DFT results

## La2GaAlSi4 in Amm2, orthorhombic
PBEsol results
remark: doubtful
mixing energy relative to La2GaAl5 and La2GaSi5 in the Amm2 structure: -6.298 meV atom⁻¹